First-principles data

At the DFT (PBE) level, RbGdSe2 (R-3m) shows a density ρ of 5.22 g/cm^3, a formation energy with respect to competing phases of -165 meV/atom and a cohesion energy of 4.18 eV/atom.
At the r2SCAN meta-GGA level, BaRuO3 (P63/mmc) (no spin) shows a density ρ of 6.61 g/cm^3, a cohesion energy of 5.36 eV/atom and a N(E_F) of 0.761 per eV per atom.
At the r2SCAN meta-GGA level, MgZnFe4O8 (R3m) shows a density ρ of 4.97 g/cm^3 and a cohesion energy of 5.04 eV/atom.
At the r2SCAN meta-GGA level, K2CuIO6 (Fm-3m) shows a density ρ of 4.94 g/cm^3, a formation energy with respect to competing phases of 161 meV/atom, a cohesion energy of 3.21 eV/atom and a N(E_F) of 0.43 per eV per atom.
According to r2SCAN meta-GGA, Na3PdSb (P2_13) has a density ρ of 4.37 g/cm^3, a formation energy with respect to competing phases of 132 meV/atom, a cohesion energy of 2.35 eV/atom and a N(E_F) of 0.06 per eV per atom.
At the r2SCAN meta-GGA level, Ti4V3C2N5 (I4/mmm) shows a density ρ of 5.62 g/cm^3, a cohesion energy of 6.56 eV/atom and a N(E_F) of 0.492 per eV per atom.
At the BEEF-vdW level, Y2TlAs (P6_3/mmc) shows a density ρ of 6.73 g/cm^3 and a N(E_F) of 0.65 per eV per atom.
At the r2SCAN meta-GGA level, Gd2Yb5O8 (Cmmm) shows a density ρ of 9.81 g/cm^3, a formation energy with respect to competing phases of 97 meV/atom, a cohesion energy of 5.99 eV/atom and a N(E_F) of 0.25 per eV per atom.
At the r2SCAN meta-GGA level, CsCdAlTe3 (P222_1) shows a density ρ of 4.92 g/cm^3.
According to r2SCAN meta-GGA, Mn5Ge2Si (Cmcm) has a density ρ of 6.90 g/cm^3, a formation energy with respect to competing phases of 4 meV/atom, a cohesion energy of 3.82 eV/atom and a N(E_F) of 0.38 per eV per atom.
When Tl2S (R-3) is measured, the density is 8.39 g/cm³ (298 K). At the rev-vdW-DF2 level, thallium(I) sulfide (P31m) shows a density ρ of 8.12 g/cm^3 and a formation energy with respect to competing phases of -79 meV/atom.
According to r2SCAN+rVV10, CHBr3 (P-3) has a density ρ of 3.63 g/cm^3, a formation energy with respect to competing phases of 144 meV/atom and a cohesion energy of 2.86 eV/atom.
In experiments on K2NaMoF6 (Fm-3m), the density is 3.2 g/cm³ (elpasolite, powder). According to r2SCAN+U, K2NaMoF6 (Fm-3m) has a density ρ of 3.36 g/cm^3 and a formation energy with respect to competing phases of 8 meV/atom.
According to r2SCAN meta-GGA, Ca3AsN (Pm-3m) has a density ρ of 3.26 g/cm^3, a formation energy with respect to competing phases of 6 meV/atom and a cohesion energy of 4.07 eV/atom.
At the DFT (PBE) level, BaMg2Ag2 (P4/nmm) shows a density ρ of 4.89 g/cm^3, a formation energy with respect to competing phases of 21 meV/atom, a cohesion energy of 2.21 eV/atom and a N(E_F) of 0.54 per eV per atom.
At the r2SCAN meta-GGA level, La2In3 (P4/mbm) shows a density ρ of 6.82 g/cm^3, a formation energy with respect to competing phases of 28 meV/atom, a cohesion energy of 3.66 eV/atom and a N(E_F) of 0.64 per eV per atom.
When SiS2 (Ibam) is measured, the density is 2020 kg/m³ (298 K). According to rev-vdW-DF2, silicon disulfide (Pa-3) has a density ρ of 3.23 g/cm^3, a formation energy with respect to competing phases of 431 meV/atom and a N(E_F) of 0.05 per eV per atom.
At the r2SCAN meta-GGA level, Ba2CuPdO4 (P21/m) shows a density ρ of 6.24 g/cm^3, a formation energy with respect to competing phases of 30 meV/atom and a cohesion energy of 4.74 eV/atom.
At the r2SCAN+D4 level, Nb2Se3S (P3m1) shows a density ρ of 5.68 g/cm^3 and a N(E_F) of 0.34 per eV per atom.
At the r2SCAN+U level, Fr9Mn2O2F9 (I4/mmm) shows a density ρ of 6.90 g/cm^3 and a formation energy with respect to competing phases of 39 meV/atom.
At the r2SCAN meta-GGA level, LiTaNb (Cmme) shows a density ρ of 8.40 g/cm^3, a formation energy with respect to competing phases of 65 meV/atom, a cohesion energy of 5.26 eV/atom and a N(E_F) of 0.96 per eV per atom.
According to r2SCAN meta-GGA, Sr5CaPb3 (P4/nmm) has a density ρ of 4.79 g/cm^3, a formation energy with respect to competing phases of 43 meV/atom and a cohesion energy of 2.86 eV/atom.
At the r2SCAN meta-GGA level, NpP2 (I4mm) shows a density ρ of 8.31 g/cm^3, a formation energy with respect to competing phases of 71 meV/atom, a cohesion energy of 4.70 eV/atom and a N(E_F) of 0.34 per eV per atom.
At the r2SCAN meta-GGA level, LiMgAs (F-43m) shows a density ρ of 3.01 g/cm^3 and a cohesion energy of 2.95 eV/atom.